Q: What does DD-PBE0 on HSE06 geometries give for a carbon-on-nitrogen substitution next to a carbon-on-boron substitution (CN–CB) in h-boron nitride (space group P63/mmc) (at the measured lattice, charge +1, spin 1/2, about C2v symmetry, nucleus: C with 1 C at 1.43 Å and 2 B at 1.54 Å, part of the defect and with the most spin)?
A: The A_iso(¹³C) is 41.5 MHz, the dipolar ¹³C hyperfine coupling constant T (A∥ = a_iso + 2T) is 51.4 MHz and the net spin within the atom's Voronoi cell is 0.548 electrons.

Task: estimate the HSE06 hybrid DFT result for substitutional nickel (NiC) in diamond (carbon) (charge 0, spin 1, about C3v symmetry, nucleus: C with 3 C at 1.49 to 1.52 Å and 1 Ni at 1.76 Å, 1.76 Å from the atom with the most spin, mean of 3 alike).
Answer: A_iso(¹³C) 25.1 MHz, dipolar ¹³C hyperfine coupling constant T (A∥ = a_iso + 2T) 16.9 MHz, net spin within the atom's Voronoi cell 0.268 electrons, atomic s spin population ρs (PAW sphere) 0.012 electrons and p-orbital spin population in the atom's PAW sphere 0.171 electrons

Task: estimate the PBEsol on HSE06 geometries result for a carbon monovacancy next to a vanadium-on-silicon substitution in 4H-silicon carbide (4H polytype, charge +1, spin 1, on the hexagonal site of C and the hexagonal site of Si, about C3v symmetry, nucleus: C with 4 Si at 1.86 to 1.91 Å, 3.48 Å from the atom with the most spin, mean of 6 alike).
Answer: A_iso(¹³C) 3.29 MHz, dipolar ¹³C hyperfine coupling constant T (A∥ = a_iso + 2T) 1.58 MHz and net spin within the atom's Voronoi cell 0.028 electrons

Task: estimate the r2SCAN on HSE06 geometries result for a titanium-on-hafnium substitution next to a carbon-on-oxygen substitution (TiHf–CO) in monoclinic hafnium oxide (charge -1, spin 1/2, on the O site with 4 Hf at a mean 2.20 Å, about C1 symmetry, nucleus: C with 1 Ti at 1.98 Å and 3 Hf at 2.25 to 2.34 Å, part of the defect and with the most spin) (remark: this charge is never the stable one; in a test radical the isotropic part was over 25% off the all-electron value).
Answer: A_iso(¹³C) 83.7 MHz and dipolar ¹³C hyperfine coupling constant T (A∥ = a_iso + 2T) 58.3 MHz